GaMe3 adsorbed on α-cristobalite SiO2(101) with 4.9 single silanols per nm², 0.61 intact molecules per nm²
functional: RPBE-D3//r2SCAN+rVV10
remark: the same calculation in r2SCAN+rVV10 missed its lab check
binding energy to the surface (negative if bound): -0.56 eV